DFT results

r2SCAN-L gives Ca3LaSe4 (No. 65) (-2.25% uniaxial strain parallel to [010]) an electronic density of states near the Fermi level (within about 0.2 eV) of 0.291 states/eV per atom.